Computed values

- an isolated pair of neutral Kr and Bi atoms, lowest electronic state found, positive if the Bi end is positive: scalar-relativistic r2SCAN dipole moment at a separation of 0.35 Å -4.38 D, dipole moment at a separation of 0.4 Å -2.33 D, dipole moment at a separation of 0.45 Å 1.24 D, dipole moment at a separation of 0.5 Å 1.72 D, dipole moment at a separation of 0.6 Å -0.73 D, dipole moment at a separation of 0.7 Å -4.16 D
- gaseous InMe(OSiH3), name: methyl(siloxo)indium: ωB97M-V without VV10//ωB97X-D3(BJ) dipole moment μ 3.12 D
- gaseous SbOF3, name: trifluorooxoantimony: ωB97M-V without VV10//ωB97X-D3(BJ) dipole moment μ 0.88 D
- gaseous MoCl(CO)3, name: tricarbonylchloromolybdenum: ωB97M-V without VV10//ωB97X-D3(BJ) dipole moment μ 1.86 D
- gaseous Si(CH2CHCH2)(CH3)3: ωB97X-D3(BJ) μ 0.63 D
- an isolated pair of neutral O and Nb atoms, lowest electronic state found, positive if the Nb end is positive: scalar-relativistic r2SCAN dipole moment at a separation of 0.15 Å -1.16 D, dipole moment at a separation of 0.2 Å 2.36 D, dipole moment at a separation of 0.25 Å 0.46 D, dipole moment at a separation of 0.3 Å 0.70 D, dipole moment at a separation of 0.35 Å 1.02 D, dipole moment at a separation of 0.4 Å 1.28 D
- gaseous Sn(O)H, name: hydridooxotin: ωB97M-V without VV10//ωB97X-D3(BJ) dipole moment μ 2.93 D
- gaseous Cu(OH)2, name: dihydroxocopper: ωB97M-V without VV10//ωB97X-D3(BJ) dipole moment μ 0.00 D
- an isolated pair of neutral Si and Pd atoms, lowest electronic state found, positive if the Pd end is positive: scalar-relativistic r2SCAN dipole moment at a separation of 0.2 Å 0.17 D, dipole moment at a separation of 0.25 Å -0.90 D, dipole moment at a separation of 0.3 Å -1.84 D, dipole moment at a separation of 0.35 Å -1.40 D, dipole moment at a separation of 0.4 Å -1.85 D, dipole moment at a separation of 0.45 Å -0.04 D
- gaseous Mo(allyl)3, name: tris(allyl)molybdenum: ωB97M-V without VV10//ωB97X-D3(BJ) dipole moment μ 0.61 D
- gaseous Re(O)Me, name: methyloxorhenium: ωB97M-V without VV10//ωB97X-D3(BJ) dipole moment μ 2.73 D
- gaseous Al(guan)3, guan: N,N'-diisopropyl-2-dimethylamidoguanidinato: PBE0-D3(BJ) μ 0.43 D, E(HOMO) -5.27 eV, calculated HOMO-LUMO energy gap 5.03 eV, ZPE 2296.9 kJ/mol, standard molar entropy at 298 K 1054 J/(mol K), harmonic IR peak position of the most intense band 1579 cm⁻¹
- an isolated pair of neutral Zr and Sn atoms, lowest electronic state found, positive if the Sn end is positive: scalar-relativistic r2SCAN dipole moment at a separation of 0.7 Å -5.21 D, dipole moment at a separation of 0.8 Å -5.28 D, dipole moment at a separation of 0.9 Å -5.83 D, dipole moment at a separation of 1 Å -6.32 D, dipole moment at a separation of 1.1 Å -6.47 D, dipole moment at a separation of 1.2 Å -6.22 D
- gaseous Nb4F20, from the crystal with space group C2/m, 1 formula unit per primitive cell: rev-vdW-DF2 μ 0.00 D, mean distance between bonded niobium and fluorine atoms 1.934 Å
- gaseous Co(CO)3(NO): PBE0-D3(BJ) μ 0.15 D, E(HOMO) -7.12 eV, calculated HOMO-LUMO energy gap 5.08 eV, ZPE 85.8 kJ/mol, standard molar entropy at 298 K 400 J/(mol K), harmonic IR peak position of the most intense band 2138 cm⁻¹
- gaseous AlH2(vinyl): PBE0-D3(BJ) μ 0.86 D, E(HOMO) -8.10 eV, calculated HOMO-LUMO energy gap 6.42 eV, ZPE 143.9 kJ/mol, standard molar entropy at 298 K 288 J/(mol K), harmonic IR peak position of the most intense band 1914 cm⁻¹
- isolated neutral Mn–Ge diatomic system, lowest electronic state found, positive if the Ge end is positive: scalar-relativistic r2SCAN dipole moment at a separation of 2 Å -2.37 D, dipole moment at a separation of 2.2 Å -2.61 D
- isolated neutral Ag–I diatomic system, lowest electronic state found, positive if the I end is positive: scalar-relativistic r2SCAN dipole moment at a separation of 1.4 Å -1.79 D, dipole moment at a separation of 1.5 Å -2.24 D, dipole moment at a separation of 1.6 Å -2.59 D, dipole moment at a separation of 1.8 Å -3.10 D, dipole moment at a separation of 2 Å -3.53 D, dipole moment at a separation of 2.2 Å -3.94 D
- gaseous Ge(OH)4: PBE0-D3(BJ) μ 0.02 D, E(HOMO) -9.30 eV, calculated HOMO-LUMO energy gap 8.38 eV, ZPE 145.9 kJ/mol, standard molar entropy at 298 K 354 J/(mol K), harmonic IR peak position of the most intense band 3900 cm⁻¹
- gaseous cyclo[C(CH2CH3)(SiH3)CHCHCHCH]: PBE0-D3(BJ) molecular dipole moment 0.60 D, HOMO energy (E_HOMO) -6.45 eV, calculated HOMO–LUMO energy gap 5.72 eV, zero-point energy 432.8 kJ/mol, standard molar entropy at 298 K 384 J/(mol K)
- gaseous Hf(NMe2)3, name: tris(dimethylamido)hafnium: ωB97M-V without VV10//ωB97X-D3(BJ) dipole moment μ 0.72 D
- an isolated pair of neutral N and Sr atoms, lowest electronic state found, positive if the Sr end is positive: scalar-relativistic r2SCAN dipole moment at a separation of 1.6 Å 5.87 D, dipole moment at a separation of 1.8 Å 7.87 D, dipole moment at a separation of 2 Å 9.64 D
- isolated neutral C–Sr diatomic system, lowest electronic state found, positive if the Sr end is positive: scalar-relativistic r2SCAN dipole moment at a separation of 0.4 Å 0.04 D, dipole moment at a separation of 0.45 Å -0.03 D, dipole moment at a separation of 0.5 Å -0.03 D, dipole moment at a separation of 0.6 Å 0.21 D, dipole moment at a separation of 0.7 Å 0.96 D, dipole moment at a separation of 0.8 Å 1.96 D
- gaseous Ni(C2H4)(CO)2, name: dicarbonyl(ethylene)nickel: ωB97M-V without VV10//ωB97X-D3(BJ) dipole moment μ 0.88 D